First-principles data

Calculations on ordered BeCl$_{1.5}$I$_{0.5}$ (Cm) with LDA yield a volume of 24 Å³ per atom. Calculations on XeCl2 (I4/mmm) with r2SCAN+D3(BJ) (remark: without LO-TO splitting) yield a top optical phonon of 507 cm⁻¹.